First-principles data

InAlP2 (P-4m2) doped with cadmium to 6.8×10²⁰ cm⁻³ (6.25% of the aluminum sites), ordered alloy, periodic dopants in charge state q = 0, undoped lattice parameters from r2SCAN, w/o SOC / r2SCAN meta-GGA (remark: the same calculation in HSE06 missed its lab check) / optical effective mass (undoped host with as many holes in rigid bands) 0.661 m_e / unscreened plasma energy (undoped host with as many holes in rigid bands) 1.19 eV
F-43m BP with [Si_P] = 2.7×10²¹ cm⁻³ (6.25% of P sites), neutral dopants on a regular lattice, r2SCAN cell of the dopant-free crystal, SOC off / r2SCAN meta-GGA (remark: the same calculation in HSE06 missed its lab check) / optical effective mass (undoped host with as many holes in rigid bands) 0.446 m_e / unscreened plasma energy (undoped host with as many holes in rigid bands) 2.88 eV
AlSb:Mg (F-43m, N_Mg = 2.7×10²⁰ cm⁻³, 1.56% of Al sites), ordered doping with neutral centers, lattice parameters constrained to undoped r2SCAN+rVV10 values, excluding spin-orbit coupling / LAK on r²SCAN geometries (remark: the same calculation in HSE06 missed its lab check) / optical effective mass (undoped host with as many holes in rigid bands) 0.405 m_e / unscreened plasma energy (undoped host with as many holes in rigid bands) 0.954 eV
AlSb:Mg (F-43m, N_Mg = 5.4×10²⁰ cm⁻³, 3.12% of Al sites), ordered doping with neutral centers, lattice parameters constrained to undoped r2SCAN+rVV10 values, excluding spin-orbit coupling / LAK on r²SCAN geometries (remark: the same calculation in HSE06 missed its lab check) / optical effective mass (undoped host with as many holes in rigid bands) 0.421 m_e / unscreened plasma energy (undoped host with as many holes in rigid bands) 1.32 eV
cubic BN (F-43m) with S at 3.12% of the N positions and a dopant density of 2.7 × 10²¹ /cm³, neutral dopants on a regular lattice, r2SCAN cell of the dopant-free crystal, SOC off / r2SCAN meta-GGA (remark: the same calculation in HSE06 missed its lab check) / optical effective mass (undoped host with as many electrons in rigid bands) 0.442 m_e / unscreened plasma energy (undoped host with as many electrons in rigid bands) 2.88 eV
Sb-doped 2H-MoTe2 (P63/mmc) with 2.08% of Te sites substituted (5.4×10²⁰ cm⁻³), layered bulk crystal, periodic neutral dopants, pristine r2SCAN+rVV10 cell, no SOC / LAK on r²SCAN+rVV10 geometries (remark: the same calculation in HSE06 missed its lab check) / optical effective mass (undoped host with as many holes in rigid bands) 1.18 m_e / unscreened plasma energy (undoped host with as many holes in rigid bands) 0.794 eV
Cl-substituted α-Ga2O3 (R-3c) ([Cl] = 1.3×10²¹ cm⁻³, 2.08% of O sites), neutral dopants on a regular lattice, r2SCAN cell of the dopant-free crystal, SOC off / TASK on r²SCAN geometries (remark: the same calculation in HSE06 missed its lab check) / optical effective mass (undoped host with as many electrons in rigid bands) 0.447 m_e / unscreened plasma energy (undoped host with as many electrons in rigid bands) 2.00 eV
cubic BN (F-43m) with Be on 6.25% of the B sites (5.3×10²¹ cm⁻³), periodic array of neutral dopants, at the undoped r2SCAN lattice, no spin-orbit coupling / LAK on r²SCAN geometries (remark: the same calculation in HSE06 missed its lab check) / optical effective mass (undoped host with as many holes in rigid bands) 0.752 m_e / unscreened plasma energy (undoped host with as many holes in rigid bands) 3.12 eV
InAlP2 in space group P-4m2 doped to 1.4×10²¹ cm⁻³ with Ge on the P sublattice (6.25% of sites), ordered alloy, periodic dopants in charge state q = 0, undoped lattice parameters from r2SCAN, w/o SOC / r2SCAN meta-GGA (remark: the same calculation in HSE06 missed its lab check) / optical effective mass (undoped host with as many holes in rigid bands) 0.694 m_e / unscreened plasma energy (undoped host with as many holes in rigid bands) 1.64 eV
BP:Ge (F-43m, N_Ge = 6.7×10²⁰ cm⁻³, 1.56% of P sites), neutral dopants on a regular lattice, r2SCAN cell of the dopant-free crystal, SOC off / TASK on r²SCAN geometries (remark: the same calculation in HSE06 missed its lab check) / optical effective mass (undoped host with as many holes in rigid bands) 0.354 m_e / unscreened plasma energy (undoped host with as many holes in rigid bands) 1.62 eV
cubic SiC (3C, F-43m) with 3.12% of the silicon atoms replaced by selenium (1.5×10²¹ cm⁻³), neutral dopants in a periodic supercell, lattice constants fixed at the undoped r2SCAN values, -43m site symmetry, without SOC / TASK on r²SCAN geometries (remark: the same calculation in HSE06 missed its lab check; another form is close in energy, and other methods may prefer it) / optical effective mass (undoped host with as many electrons in rigid bands) 0.385 m_e / unscreened plasma energy (undoped host with as many electrons in rigid bands) 3.29 eV